DFT results

- the reaction CHC* → C2* + H* on Mo(111): harmonic transition-state theory on RPBE//rev-vdW-DF2 log10 of the forward rate constant in s⁻¹ (200 °C) 9.3, log10 of the forward rate constant in s⁻¹ (300 °C) 10.0, log10 of the forward rate constant in s⁻¹ (400 °C) 10.5, log10 of the backward rate constant in s⁻¹ (300 °C, per site at unit coverages) 6.1
- cyclo[C(CHC)CCHCHCH]_ad + O_ad → cyclo[C(CHC)CCCHCH]_ad + OH_ad on the (111) surface of Ir: harmonic transition-state theory on optB88-vdW//rev-vdW-DF2 (remark: the same calculation in rev-vdW-DF2 missed its lab check on barriers) log10 of the forward rate constant in s⁻¹ (200 °C, per site at unit coverages) -0.8, log10 of the forward rate constant in s⁻¹ (300 °C, per site at unit coverages) 1.8, log10 of the forward rate constant in s⁻¹ (400 °C, per site at unit coverages) 3.6, log10 of the backward rate constant in s⁻¹ (300 °C, per site at unit coverages) 5.4
- the reaction CH3CH(CH3)CH3* → CH3CH(CH2)CH3* + H* on Al/Ir-terminated IrAl(110): harmonic transition-state theory on rev-vdW-DF2 (remark: this method missed its lab check on barriers) log10 of the forward rate constant in s⁻¹ (200 °C) 5.2, log10 of the forward rate constant in s⁻¹ (300 °C) 6.4, log10 of the forward rate constant in s⁻¹ (400 °C) 7.3, log10 of the backward rate constant in s⁻¹ (300 °C, per site at unit coverages) 6.4, log10 of the reaction probability per collision from the gas (300 °C) -4.9
- the reaction CH3CHC(O)CHC* + O* → CH2CHC(O)CHC* + OH* on Ru(0001): harmonic transition-state theory on optB88-vdW//rev-vdW-DF2 (remark: the same calculation in rev-vdW-DF2 missed its lab check on barriers) log10 of the forward rate constant in s⁻¹ (200 °C, per site at unit coverages) -0.7, log10 of the forward rate constant in s⁻¹ (300 °C, per site at unit coverages) 1.8, log10 of the forward rate constant in s⁻¹ (400 °C, per site at unit coverages) 3.5, log10 of the backward rate constant in s⁻¹ (300 °C, per site at unit coverages) 4.6
- CH₃NC(CH₃)N_ad → CH₃CNCH₃_ad + N_ad on the (010) facet of ScSi terminated by both Sc and Si (axis lengths c < a < b): harmonic transition-state theory on optB88-vdW//rev-vdW-DF2 (remark: the same calculation in rev-vdW-DF2 missed its lab check on barriers; the program warned about an electronic state) log10 of the forward rate constant in s⁻¹ (200 °C) 1.5, log10 of the forward rate constant in s⁻¹ (300 °C) 3.3, log10 of the forward rate constant in s⁻¹ (400 °C) 4.6, log10 of the backward rate constant in s⁻¹ (300 °C, per site at unit coverages) 8.1
- the reaction CHCHC* → CHC* + CH* on Si-terminated IrSi(011) (axes b < a < c): harmonic transition-state theory on rev-vdW-DF2 (remark: this method missed its lab check on barriers; the barrier may be far too high, as the path may not begin at the reactant's lowest pose) log10 of the forward rate constant in s⁻¹ (200 °C) -5.3, log10 of the forward rate constant in s⁻¹ (300 °C) -2.1, log10 of the forward rate constant in s⁻¹ (400 °C) 0.1, log10 of the backward rate constant in s⁻¹ (300 °C, per site at unit coverages) 8.0
- step in which adsorbed Ti(NH₂)Br₃ and adsorbed H react to give adsorbed Ti(NH₂)Br₂ and adsorbed HBr on N/Ti-terminated TiN(100): harmonic transition-state theory on RPBE//rev-vdW-DF2 (remark: freeing the products takes more than this barrier; only an estimate, as no saddle converged; a reactant or product has no intact minimum) log10 of the forward rate constant in s⁻¹ (200 °C, per site at unit coverages) -5.9, log10 of the forward rate constant in s⁻¹ (300 °C, per site at unit coverages) -2.3, log10 of the forward rate constant in s⁻¹ (400 °C, per site at unit coverages) 0.3
- elementary step *MoI₃ → *MoI₂ + *I on tetragonal-phase MoSi₂(110) with mixed Mo/Si termination: harmonic transition-state theory on RPBE//rev-vdW-DF2 (remark: the saddle has no imaginary mode on a rigid slab) log10 of the forward rate constant in s⁻¹ (200 °C) 6.3, log10 of the forward rate constant in s⁻¹ (300 °C) 7.4, log10 of the forward rate constant in s⁻¹ (400 °C) 8.1, log10 of the backward rate constant in s⁻¹ (300 °C, per site at unit coverages) 9.1